With revPBE, we obtain for rutile MoO<sub>2</sub> a calculated bandgap of 0.00 eV.